First-principles data

gaseous Rh(OOH)F5
functional: ωB97X-D3(BJ)
remark: spin-contaminated; a ground state's spin is unsure; a species has a lower, rearranged form
μ: 7.09 D

reaction 5 Mo(N(CH3)2)4(g) + 3/2 Si2H6(g) → Mo5Si3(s) + 29/2 HN(CH3)2(g) + 11/2 CH3NCH2(g)
functional: optB88-vdW//rev-vdW-DF2
remark: this method missed its lab check, putting depositions too far uphill
reaction energy from total electronic energies: -3.33 eV
thermodynamic driving force as ΔG of reaction at 200 °C, each gas at 1 bar: -12.78 eV
thermodynamic driving force as ΔG of reaction at 300 °C, each gas at 1 bar: -14.80 eV
thermodynamic driving force as ΔG of reaction at 400 °C, each gas at 1 bar: -16.78 eV